[r2SCAN+rVV10] V(SH)S (P21/m): effective hole mass for density of states calculations = 4.2 m_e, effective density of states in the valence band at 300 K = 2.1e+20 cm^-3, separation of the two highest valence bands in the VBM spin channel = 0.28 eV
[r2SCAN+rVV10] AgBr₇ (P1̄): effective hole mass for density of states calculations = 4.5 m_e, effective density of states in the valence band at 300 K = 2.4e+20 cm^-3, energy spacing of the two uppermost valence bands = 0.04 eV
[r2SCAN+rVV10] AgBiO₂ (P2₁/m): effective hole mass for density of states calculations = 9.5 m_e, effective density of states in the valence band at 300 K = 7.3e+20 cm^-3, energy spacing of the two uppermost valence bands = 0.20 eV
[r2SCAN+rVV10] ScIrCl₆ (C2): effective hole mass for density of states calculations = 4.4 m_e, effective density of states in the valence band at 300 K = 2.3e+20 cm^-3, energy spacing of the two uppermost valence bands = 0.12 eV
[r2SCAN+U+rVV10] CoBrF (C2/m): effective hole mass for density of states calculations = 2.9 m_e, effective density of states in the valence band at 300 K = 1.3e+20 cm^-3, separation of the two highest valence bands in the VBM spin channel = 0.13 eV
[r2SCAN+rVV10] ScSeI (Pmmn): effective hole mass for density of states calculations = 0.59 m_e, effective density of states in the valence band at 300 K = 1.1e+19 cm^-3, energy spacing of the two uppermost valence bands = 0.11 eV
[r2SCAN+U+rVV10] In₂V₃Cl₈ (C2/m): effective hole mass for density of states calculations = 8.0 m_e, effective density of states in the valence band at 300 K = 5.7e+20 cm^-3, separation of the two highest valence bands in the VBM spin channel = 0.00 eV
[r2SCAN+rVV10] Pb(XeF₂)₃(PF₆)₂ (C2/m): effective hole mass for density of states calculations = 2.7 m_e, effective density of states in the valence band at 300 K = 1.1e+20 cm^-3, energy spacing of the two uppermost valence bands = 0.03 eV
[r2SCAN+rVV10] Ge₃(BF₄)F₅ (P2₁/c): effective hole mass for density of states calculations = 7.3 m_e, effective density of states in the valence band at 300 K = 4.9e+20 cm^-3, energy spacing of the two uppermost valence bands = 0.00 eV
[r2SCAN+rVV10] GaRhO₃ (Cmc2₁): effective hole mass for density of states calculations = 4.5 m_e, effective density of states in the valence band at 300 K = 2.4e+20 cm^-3, energy spacing of the two uppermost valence bands = 0.00 eV
[r2SCAN+rVV10] As₂P (Cm): effective hole mass for density of states calculations = 0.51 m_e, effective density of states in the valence band at 300 K = 9e+18 cm^-3, energy spacing of the two uppermost valence bands = 0.70 eV
[r2SCAN+rVV10] PdSO₃ (P2₁/m): effective hole mass for density of states calculations = 3.7 m_e, effective density of states in the valence band at 300 K = 1.8e+20 cm^-3, energy spacing of the two uppermost valence bands = 0.33 eV
[r2SCAN+rVV10] SrCI (C2/m): effective hole mass for density of states calculations = 1.5 m_e, effective density of states in the valence band at 300 K = 4.5e+19 cm^-3, energy spacing of the two uppermost valence bands = 0.07 eV
[r2SCAN+rVV10] BiCuF6 (C2/m): effective hole mass for density of states calculations = 7.0 m_e, effective density of states in the valence band at 300 K = 4.6e+20 cm^-3, separation of the two highest valence bands in the VBM spin channel = 0.29 eV
[r2SCAN+U+rVV10] CoPdCl₄ (C2/c): effective hole mass for density of states calculations = 10 m_e, effective density of states in the valence band at 300 K = 8.1e+20 cm^-3, separation of the two highest valence bands in the VBM spin channel = 0.02 eV
[r2SCAN+rVV10] C₁₄H₁₅O₂₂S₄Sc₃ (P1̄): effective hole mass for density of states calculations = 7.4 m_e, effective density of states in the valence band at 300 K = 5.1e+20 cm^-3, energy spacing of the two uppermost valence bands = 0.13 eV
[r2SCAN+rVV10] LiHI (C2/m): effective hole mass for density of states calculations = 12 m_e, effective density of states in the valence band at 300 K = 1e+21 cm^-3, energy spacing of the two uppermost valence bands = 0.00 eV
[r2SCAN+rVV10] PdUCl6 (C2/m): effective hole mass for density of states calculations = 10 m_e, effective density of states in the valence band at 300 K = 8.4e+20 cm^-3, separation of the two highest valence bands in the VBM spin channel = 0.00 eV
[DFT-r2SCAN] PdAuF6 (P21/c): effective hole mass for density of states calculations = 3.5 m_e, effective density of states in the valence band at 300 K = 1.7e+20 cm^-3, separation of the two highest valence bands in the VBM spin channel = 0.24 eV
[r2SCAN+rVV10] LiTl2PS4 (Fddd): effective hole mass for density of states calculations = 2.5 m_e, effective density of states in the valence band at 300 K = 9.9e+19 cm^-3, energy spacing of the two uppermost valence bands = 0.00 eV
[r2SCAN+rVV10] HfTe₅ (Cm): effective hole mass for density of states calculations = 1.6 m_e, effective density of states in the valence band at 300 K = 4.8e+19 cm^-3, energy spacing of the two uppermost valence bands = 0.27 eV
[r2SCAN+rVV10] Bi₂InS₄I (C2/m): effective hole mass for density of states calculations = 2.4 m_e, effective density of states in the valence band at 300 K = 9.3e+19 cm^-3, energy spacing of the two uppermost valence bands = 0.09 eV
[r2SCAN+rVV10] C₁₆H₁₀O₁₀Zn₂ (P1̄): effective hole mass for density of states calculations = 5.2 m_e, effective density of states in the valence band at 300 K = 3e+20 cm^-3, energy spacing of the two uppermost valence bands = 0.46 eV
[r2SCAN+rVV10] C₈H₆AgN₃O₂ (P2₁/c): effective hole mass for density of states calculations = 7.9 m_e, effective density of states in the valence band at 300 K = 5.5e+20 cm^-3, energy spacing of the two uppermost valence bands = 0.00 eV
[r2SCAN+rVV10] PdTeBrCl (P1̄): effective hole mass for density of states calculations = 2.7 m_e, effective density of states in the valence band at 300 K = 1.1e+20 cm^-3, energy spacing of the two uppermost valence bands = 0.07 eV
[r2SCAN+rVV10] C₂₂H₂₄O₁₆Pr₂ (P1̄): effective hole mass for density of states calculations = 7.8 m_e, effective density of states in the valence band at 300 K = 5.5e+20 cm^-3, energy spacing of the two uppermost valence bands = 0.13 eV
[r2SCAN+U+rVV10] MnHClF₂ (P2₁/m): effective hole mass for density of states calculations = 9.6 m_e, effective density of states in the valence band at 300 K = 7.5e+20 cm^-3, separation of the two highest valence bands in the VBM spin channel = 0.00 eV
[r2SCAN+rVV10] Mn(C4H4N2)2(SeCN)2 (C2/m): effective hole mass for density of states calculations = 9.8 m_e, effective density of states in the valence band at 300 K = 7.7e+20 cm^-3, separation of the two highest valence bands in the VBM spin channel = 0.15 eV
[r2SCAN+rVV10] ScPSe₄ (P1̄): effective hole mass for density of states calculations = 2.7 m_e, effective density of states in the valence band at 300 K = 1.1e+20 cm^-3, energy spacing of the two uppermost valence bands = 0.11 eV
[r2SCAN+rVV10] BiSbO₃ (Pnnm): effective hole mass for density of states calculations = 5.6 m_e, effective density of states in the valence band at 300 K = 3.4e+20 cm^-3, energy spacing of the two uppermost valence bands = 0.00 eV
[r2SCAN+rVV10] Sn₃GeSe₄ (Pm): effective hole mass for density of states calculations = 0.74 m_e, effective density of states in the valence band at 300 K = 1.6e+19 cm^-3, energy spacing of the two uppermost valence bands = 0.26 eV
[r2SCAN+rVV10] C₆H₄Ag₂N₄ (P2₁/c): effective hole mass for density of states calculations = 3.4 m_e, effective density of states in the valence band at 300 K = 1.5e+20 cm^-3, energy spacing of the two uppermost valence bands = 0.10 eV